Calculations on GaRuO4 [Cmmm] with DFT (r2SCAN) yield a largest atomic moment of 1.51 μB, a magnetisation of 0.00 T, a size of the spin polarisation at Fermi level of 0.00 % and a lead of parallel spins over the best other order of -31 meV per magnetic atom.
Calculations on Zr2WMn2Fe [Cmcm, orthorhombic] (double counting: fixed, bands: r2scan, kelvin: 600) with r²SCAN+DMFT at 600 K with a fixed double counting, paramagnetic yield a paramagnet's gap by DMFT of 0.0 eV, a paramagnet's largest lasting local moment along one axis by DMFT of 1.20 μB and a largest instantaneous local moment along one axis by DMFT of 2.36 μB.